Computed values

Task: estimate the r2SCAN with HSE06 band edges result for interstitial H in Sr3O(CO4) (I4/mcm).
Answer: transition level ε(+/-) measured from the VBM 3.88 eV and transition level ε(+/-) measured down from the CBM 2.70 eV

Q: What does r2SCAN+rVV10 give for the (001) surface of BS2 (P21/c) (ending in BS2 over BS2)?
A: The surface energy per unit area is 0.1 J/m².

Task: estimate the r2SCAN result for the (210) face of BaCuSi (No. 198) (Cu-terminated, with Cu and Si beneath).
Answer: direction-averaged surface stress (tensile positive) 0.5 N/m

Q: What does HSE06 give for the (001) surface of CsFeCl4 (Pnma) (ending in Cl over Cl and CsCl2, from the bulk band edges)?
A: The ionization potential (IP) is 8.5 eV.